DFT results

[harmonic transition-state theory on optB88-vdW//rev-vdW-DF2] Rh(hfac)(ads) + O(ads) → Rh(ads) + CF3C(O)2CHC(CF3)O(ads) on Rh(100), hfac: hexafluoroacetylacetonate (remark: the same calculation in rev-vdW-DF2 missed its lab check on barriers; a bond is so stretched that an adsorbate may be little more than its pieces; the saddle is only one stage's, and another may be higher; the barrier may be too low, as DFT didn't follow the whole path; the barrier may be far too high, as the path may not begin at the reactant's lowest pose; DFT didn't follow the whole path): log10 of the forward rate constant in s⁻¹ (200 °C, per site at unit coverages) = -3.3, log10 of the forward rate constant in s⁻¹ (300 °C, per site at unit coverages) = -0.6, log10 of the forward rate constant in s⁻¹ (400 °C, per site at unit coverages) = 1.2
[harmonic transition-state theory on rev-vdW-DF2] reaction NiCl2* + Si* → NiCl* + SiCl* on Ni/Si-terminated NiSi(111) precovered with 2.6 Si per nm², 1.16 nm² of surface per periodic cell (remark: this method missed its lab check on clean surfaces' barriers; it may split as it lands; may be too fast, as any rise to the separated fragments isn't counted): log10 of the forward rate constant in s⁻¹ (200 °C, per site at unit coverages) = 7.9, log10 of the forward rate constant in s⁻¹ (300 °C, per site at unit coverages) = 8.7, log10 of the forward rate constant in s⁻¹ (400 °C, per site at unit coverages) = 9.3